{"compound": "Ba2CdAsBi", "space_group": "Cmc21", "system": "(110) surface, 18.3 Å film", "method": "DFT-PBEsol", "theoretical smallest direct gap [eV]": 0.370}